Simulation summary

[HSE06-D3(BJ)//r²SCAN+rVV10] amorphous SiO2 slab with an areal density of 4.1 OH per nm², etch step (*O)3SiF + HCl(g) → (*O)2SiClF + *OH (HCl breaking the Si-O back bond), initial bond lengths at one Si site: Si–F 1.58 Å, Si–O 1.60, 1.61, 1.63 Å, cell area 1.45 nm² (remark: r2SCAN+rVV10 missed its lab check on barriers; one patch of a glass that a learned potential made; one site of one small amorphous model; the reference surface relaxed to a lower form; the surface is metastable, as it has a lower form): E(TS) − E(adsorbed state) = 1.33 eV, transition-state energy relative to the separated reactants = 1.00 eV, transition-state energy relative to the final state, E_TS − E_FS = 1.74 eV